DFT results

## TiSn2Pt2Se10, sheet
HSE12 results
EA: 5.19 eV

## Sr2Ag2NiO2Se2 (100) surface (I4/mmm), 4.0 Å thin film
r2SCAN results
net spin moment: 0.18 μB per atom